DFT results

Within DFT-PBE, trigonal RuCoNi (space group P3m1) is found to have a near-Fermi-level density of states (DOS, window half-width ≈ 0.2 eV) of 1.415 states/eV per atom, an avg. Fermi velocity vF of 3.007 10⁵ m/s, a spin polarization near the Fermi level of -19.60 % and a largest local spin magnetic moment μ_spin of 1.362 Bohr magnetons.
Within rSCAN, trigonal GaAlNSb (space group P3m1) is found to have a near-Fermi-level density of states (DOS, window half-width ≈ 0.2 eV) of 0.217 states/eV per atom and an avg. Fermi velocity vF of 9.400 10⁵ m/s.
Within optB88-vdW, cubic Pb2AuTaO6 (space group Fm-3m) is found to have a near-Fermi-level density of states (DOS, window half-width ≈ 0.2 eV) of 0.264 states/eV per atom.
tetragonal CuSn2ZnO4 (space group P4mm) (under 6 GPa) was studied in DFT-r2SCAN, where its near-Fermi-level density of states (DOS, window half-width ≈ 0.2 eV) equals 0.199 states/eV per atom.
hexagonal Nb2InC (space group P63/mmc) (in the Hf2InC lattice) was studied in DFT-PBE, where its near-Fermi-level density of states (DOS, window half-width ≈ 0.2 eV) equals 0.536 states/eV per atom.
Within DFT-r2SCAN, trigonal InGaAsSb (space group P3m1) is found to have a near-Fermi-level density of states (DOS, window half-width ≈ 0.2 eV) of 0.075 states/eV per atom.
Within DFT-PBEsol, Bi-IV (space group Cmce) (biaxially strained by +0.8% in the (001) plane) is found to have a near-Fermi-level density of states (DOS, window half-width ≈ 0.2 eV) of 0.539 states/eV per atom, a strain-induced change in total energy of 0.788 meV/atom and a ⟨σ∥⟩ (tension positive) of 0.669 GPa.
Ag2Cd (space group I4/mmm) was studied in PBE+D4, where its near-Fermi-level density of states (DOS, window half-width ≈ 0.2 eV) equals 0.271 states/eV per atom.
Within DFT (LDA), orthorhombic ordered Zr0.5Hf0.5Si (space group Pmmn) is found to have a near-Fermi-level density of states (DOS, window half-width ≈ 0.2 eV) of 0.402 states/eV per atom.
hexagonal In (space group P63/mmc) was studied in optB88-vdW, where its near-Fermi-level density of states (DOS, window half-width ≈ 0.2 eV) equals 0.409 states/eV per atom.
Within PBEsol+U, tetragonal Mg4CuO5 (space group I4/mmm) is found to have a near-Fermi-level density of states (DOS, window half-width ≈ 0.2 eV) of 0.285 states/eV per atom.
Within DFT-PBEsol, trigonal MnVP2 (space group P-3m1) is found to have a near-Fermi-level density of states (DOS, window half-width ≈ 0.2 eV) of 0.731 states/eV per atom, an avg. Fermi velocity vF of 2.540 10⁵ m/s, a spin polarization near the Fermi level of 10.31 % and a largest local spin magnetic moment μ_spin of 1.421 Bohr magnetons.
monoclinic TaMo5 (space group P2/m) was studied in DFT-PBEsol, where its near-Fermi-level density of states (DOS, window half-width ≈ 0.2 eV) equals 0.495 states/eV per atom.
rhombohedral ordered Ge0.875Si0.125 (space group R3) was studied in GFN1-xTB (tight binding), where its near-Fermi-level density of states (DOS, window half-width ≈ 0.2 eV) equals 0.143 states/eV per atom.
cubic PbCaFeTaO6 (space group F-43m) (under 3 GPa) was studied in LAK, where its near-Fermi-level density of states (DOS, window half-width ≈ 0.2 eV) equals 0.585 states/eV per atom, its spin polarization near the Fermi level equals -40.89 % and its largest local spin magnetic moment μ_spin equals 2.066 Bohr magnetons.
Within DFT-PBE, monoclinic SiC (space group Pm) (in the GeC lattice) is found to have a near-Fermi-level density of states (DOS, window half-width ≈ 0.2 eV) of 0.240 states/eV per atom.
Within DFT-PBE, tetragonal AgIn4 (space group I4/mmm) is found to have a near-Fermi-level density of states (DOS, window half-width ≈ 0.2 eV) of 0.396 states/eV per atom, a modulus of rigidity (Hill average) of 3.84 GPa, a Hill-averaged Young's modulus of 11.14 GPa, a stiffness matrix element C11 of 47.28 GPa, a stiffness matrix element C12 of 29.31 GPa and a stiffness matrix element C13 of 37.89 GPa.
monoclinic Te (space group C2/m) was studied in DFT-PBE (remark: doubtful: it relaxed to a cell whose proportions differ from the given one's by over 8%), where its near-Fermi-level density of states (DOS, window half-width ≈ 0.2 eV) equals 0.442 states/eV per atom and its avg. Fermi velocity vF equals 7.055 10⁵ m/s.
Within MS2, Ge4Si3C (space group P3m1) is found to have a near-Fermi-level density of states (DOS, window half-width ≈ 0.2 eV) of 0.078 states/eV per atom.
tetragonal Ti2IrCu (space group P4/mmm) (in the Ti2CoCu lattice) was studied in WC, where its near-Fermi-level density of states (DOS, window half-width ≈ 0.2 eV) equals 0.842 states/eV per atom and its avg. Fermi velocity vF equals 2.305 10⁵ m/s.
WC-type NbN (space group P-6m2) (+0.5% biaxial strain in the (0001) plane) was studied in DFT (LDA), where its near-Fermi-level density of states (DOS, window half-width ≈ 0.2 eV) equals 0.127 states/eV per atom, its strain-induced change in total energy equals 1.307 meV/atom and its ⟨σ∥⟩ (tension positive) equals 3.918 GPa.
Within DFT-PBE, Cu2Ag5In3 (space group Pm) (+1.5% biaxial strain in the (001) plane) is found to have a near-Fermi-level density of states (DOS, window half-width ≈ 0.2 eV) of 0.337 states/eV per atom, a strain-induced change in total energy of 1.863 meV/atom and a ⟨σ∥⟩ (tension positive) of 1.069 GPa.
Within DFT-PBEsol, a nanosheet of ZrMoS4 is found to have a near-Fermi-level density of states (DOS, window half-width ≈ 0.2 eV) of 0.577 states/eV per atom.
Within DFT-PBEsol, B1 TiC is found to have a near-Fermi-level density of states (DOS, window half-width ≈ 0.2 eV) of 0.153 states/eV per atom and an avg. Fermi velocity vF of 5.610 10⁵ m/s.